First-principles data

According to r2SCAN, BeMgSnSiP$_4$ (I$\bar{4}$, tetragonal) has an electron effective mass of 0.31 mₑ.
At the PET-OMat-S (machine-learned potential) level, Be2Si2AsP3 (C2) shows a polycrystalline transverse sound velocity of 4.715 km s⁻¹ and a Debye characteristic temperature from elastic data of 597.9 K.
According to r2SCAN, Ti10AlGa (C2/m) has a mean separation ⟨d⟩ between aluminum and its 12 closest neighbors of 2.865 Å and a mean separation ⟨d⟩ between gallium and its 12 closest neighbors of 2.860 Å.
According to PBEsol, RbCuS (I4/mmm) has a static dielectric constant κ of 6.4.
According to PBEsol, PtAg5 (P-6m2) has a lowest zone-center optical phonon frequency (negative if imaginary) of 33.20 1/cm, a phonon-limited in-plane resistivity ρ$_{ab}$ at room temperature of 2.283 uOhm cm, a phonon-limited electrical resistivity ρ$_c$ at room temperature of 4.349 uOhm cm, an EPC constant λ of 0.164 and a 300 K electron mean free path of 39.03 nm.
At the BLYP level, LaScS$_3$ (Cmcm, orthorhombic) shows an atomic volume of 23.5 Å³ per atom.
At the r2SCAN level, LaAlTe$_2$ (Pm, monoclinic) (uniaxially strained by -1.2% along [001]) (remark: without LO-TO splitting) shows a highest Γ-point phonon frequency of 283 1/cm.
At the LDA level, Hg3Ga3S3Te2Se (P31m) shows a lowest zone-center optical phonon frequency (negative if imaginary) of -48.58 1/cm.
At the PBEsol level, InGa$_4$PAs$_4$ (R3m, rhombohedral) (ε$_{biax}$ = +1.5% in the (0001) plane) shows a lowest zone-center optical phonon frequency (negative if imaginary) of 37.59 1/cm.
At the r2SCAN+rVV10 level, Ti4InC2S (P-6m2) shows a heat of formation of -1.18 eV per atom.
At the r2SCAN+D4 level, BeHgZnS$_3$ (Imm2, orthorhombic) (ε$_{biax}$ = +0.75% in the (100) plane) shows an atomic volume of 19.5 Å³ per atom.
At the r2SCAN level, Mo$_4$W$_5$ (P$\bar{3}$m1, trigonal) (in the unit cell of Ta$_4$W$_5$) shows a lowest zone-center optical phonon frequency (negative if imaginary) of 112.0 1/cm.
According to HSE06, Mg$_2$In (P$\bar{6}$2m, hexagonal) (in the unit cell of Mg$_2$Ge) has a calculated band gap of 0.00 eV. Experimentally, unstrained Mg2In (P-62m) has a band gap of 0 eV (a metal, no gap).
At the PET-OMAD-S (machine-learned potential) level, calcium fluoride (CaF$_2$) (Fm$\bar{3}$m, cubic) (uniaxially strained by -0.75% along [111]) shows an energy relative to the unstrained structure of 0.207 meV/atom and a stress along the uniaxial loading direction (positive for tension) of -0.678 GPa.
According to r2SCAN+D3(BJ), ZrTiSnS6 (P3m1) (on the lattice of ZrTiSnSe6) has a lowest zone-center optical phonon frequency (negative if imaginary) of -82.36 1/cm.
According to r2SCAN+D3(BJ), ZrTiAg (I4mm, tetragonal) has an electronic DOS in a window of about ±0.2 eV centered on the Fermi energy of 0.605 states/eV per atom and an average v$_F$ of 3.540 10⁵ m/s.